formula; case; theory; remark; result
reaction Rh(C2H4)2(Cp)* → Rh(C2H4)(Cp)* + C2H4* on Al/Rh-terminated RhAl(110); -; r2SCAN+rVV10//rev-vdW-DF2; "the same calculation in rev-vdW-DF2 missed its lab check; only an estimate, as no saddle converged"; "intrinsic activation energy of the surface step, from the adsorbed reactant 1.58 eV; saddle-point energy with respect to the gaseous reactant 0.63 eV"
the reaction Co(iPr-amd)* → Co* + iPr-amd* on Co(0001); iPr-amd: N,N'-diisopropylacetamidinate; optB88-vdW//rev-vdW-DF2; the same calculation in rev-vdW-DF2 missed its lab check; intrinsic activation energy of the surface step, from the adsorbed reactant 0.57 eV
surface reaction SiH2(CH3)2_ads → SiH(CH3)2_ads + H_ads on single-crystal Mo(110); -; optB88-vdW//rev-vdW-DF2; "the same calculation in rev-vdW-DF2 missed its lab check; it probably has a faster way to split"; "intrinsic activation energy of the surface step, from the adsorbed reactant 0.02 eV; saddle-point energy with respect to the gaseous reactant -1.96 eV"
MoONCl2* dissociation to MoOCl2* and N* on β-Mo2N(001) (Mo/N termination); -; RPBE//rev-vdW-DF2; -; intrinsic activation energy of the surface step, from the adsorbed reactant 1.77 eV
dissociation of adsorbed cyclo[CH2CH2CH2CH2CH2CH2CH2CH] into cyclo[CH2CH2CH2CH2CH2CH2CHCH]* and H* on Cu(111); -; optB88-vdW//rev-vdW-DF2; the same calculation in rev-vdW-DF2 missed its lab check; intrinsic activation energy of the surface step, from the adsorbed reactant 0.63 eV
reaction SiF3N(CH3)2* → N(CH3)2* + SiF3* on Si-terminated PtSi(011) (axes b < a < c); -; r2SCAN+rVV10//rev-vdW-DF2; the same calculation in rev-vdW-DF2 missed its lab check; "intrinsic activation energy of the surface step, from the adsorbed reactant 0.33 eV; saddle-point energy with respect to the gaseous reactant -0.76 eV"
dissociation step Al(N(CH3)2)Cl_ads → Al(N(CH3)2)_ads + Cl_ads at the Al/Ni-terminated (110) face of NiAl; -; RPBE//rev-vdW-DF2; -; intrinsic activation energy of the surface step, from the adsorbed reactant 0.82 eV
the reaction Ru(C6H6)(tmm)* → Ru(tmm)* + C6H6* on Ru(0001); tmm: trimethylenemethane; optB88-vdW//rev-vdW-DF2; "the same calculation in rev-vdW-DF2 missed its lab check; the path may rise further; only an estimate, as no saddle converged"; "intrinsic activation energy of the surface step, from the adsorbed reactant 1.16 eV; saddle-point energy with respect to the gaseous reactant -0.48 eV"
the reaction CH3O* → CH3* + O* on Si-terminated CoSi2(111); -; optB88-vdW//rev-vdW-DF2; the same calculation in rev-vdW-DF2 missed its lab check; intrinsic activation energy of the surface step, from the adsorbed reactant 1.84 eV
*CHOH → *COH + *H on theta-CuAl2(001) (Al-terminated); -; rev-vdW-DF2; this method missed its lab check; intrinsic activation energy of the surface step, from the adsorbed reactant 1.76 eV
reaction CH* → C* + H* on Al-terminated Al3Ti(110); -; rev-vdW-DF2; this method missed its lab check; intrinsic activation energy of the surface step, from the adsorbed reactant 1.22 eV
dissociation of adsorbed cyclo[CH(CH2CH3)CH2CH2CH2CH2] into cyclo[C(CH2CH3)CH2CH2CH2CH2]* and H* on Rh(211); -; RPBE//rev-vdW-DF2; the reactant is unbound in this method, so this means little; intrinsic activation energy of the surface step, from the adsorbed reactant 0.71 eV
the reaction Ti(N(CH3)2)2(HCl)(NH)Cl* → Ti(N(CH3)2)2(NH)Cl* + HCl* on N/Ti-terminated TiN(100); -; RPBE//rev-vdW-DF2; "freeing the products takes more than this barrier; only an estimate, as no saddle converged; a reactant or product has no intact minimum; the top lies below the separated reactants or products"; intrinsic activation energy of the surface step, from the adsorbed reactant -0.11 eV
SiOC(CH3)(CHC(CH3)(O))(a) fragmentation to acac(a) + Si(a) on (111)-oriented iridium; acac: acetylacetonate; r2SCAN+rVV10//rev-vdW-DF2; the same calculation in rev-vdW-DF2 missed its lab check; intrinsic activation energy of the surface step, from the adsorbed reactant 0.79 eV
SiH2CH3* dissociation into CH3* + SiH2* on the silicon-terminated (210) surface of TiSi (b < c < a setting); -; optB88-vdW//rev-vdW-DF2; the same calculation in rev-vdW-DF2 missed its lab check; intrinsic activation energy of the surface step, from the adsorbed reactant 1.25 eV
SiICH2CHCH2* → CH2CHCH2* + SiI* on Ni/Si-terminated NiSi(111); -; RPBE//rev-vdW-DF2; the surface itself rearranges; intrinsic activation energy of the surface step, from the adsorbed reactant 0.90 eV
CHOH* dissociation to COH* + H* on the CoSi(100) surface exposing both Co and Si; -; r2SCAN+rVV10//rev-vdW-DF2; "the same calculation in rev-vdW-DF2 missed its lab check; the slab's lower magnetic state isn't used"; intrinsic activation energy of the surface step, from the adsorbed reactant 0.76 eV
W(CH3C(CH2)(CH3)N)((CH3)3CN)(ads) → W((CH3)3CN)(ads) + CH3C(CH2)(CH3)N(ads) on W(110); -; optB88-vdW//rev-vdW-DF2; "the same calculation in rev-vdW-DF2 missed its lab check; a ligand is bound by another atom than usual"; intrinsic activation energy of the surface step, from the adsorbed reactant 0.74 eV
scission of chemisorbed SiF3CH3 into adsorbed CH3 and adsorbed SiF3 on CsCl-type RuSi(110) with Ru/Si termination; -; rev-vdW-DF2; "this method missed its lab check; DFT didn't follow the whole path"; "intrinsic activation energy of the surface step, from the adsorbed reactant 1.21 eV; saddle-point energy with respect to the gaseous reactant 0.93 eV"
reaction CH3CH* → CH3* + CH* on Si-terminated IrSi(011) (axes b < a < c); -; optB88-vdW//rev-vdW-DF2; the same calculation in rev-vdW-DF2 missed its lab check; intrinsic activation energy of the surface step, from the adsorbed reactant 1.89 eV
cleavage of chlorine from surface-bound SiCl3CH3, with SiCl2CH3 and Cl both staying adsorbed, on NbSi2(10-12) terminated by silicon; -; optB88-vdW//rev-vdW-DF2; the same calculation in rev-vdW-DF2 missed its lab check; "intrinsic activation energy of the surface step, from the adsorbed reactant 0.57 eV; saddle-point energy with respect to the gaseous reactant 0.03 eV"
CCC(a) → C2(a) + C(a), Al3Ta(110), Al termination; -; RPBE//rev-vdW-DF2; the surface itself rearranges; intrinsic activation energy of the surface step, from the adsorbed reactant 3.09 eV
CH2NH* → CHNH* + H* on the Si-terminated C54-TiSi2(111) surface; -; optB88-vdW//rev-vdW-DF2; the same calculation in rev-vdW-DF2 missed its lab check; "intrinsic activation energy of the surface step, from the adsorbed reactant 0.83 eV; saddle-point energy with respect to the gaseous reactant -0.88 eV"
the reaction Ni(Me-amd)* → Ni* + Me-amd* on Ni-terminated δ-Ni2Si(100) (axes b < a < c); Me-amd: N,N'-dimethylacetamidinate; rev-vdW-DF2; this method missed its lab check; intrinsic activation energy of the surface step, from the adsorbed reactant 0.40 eV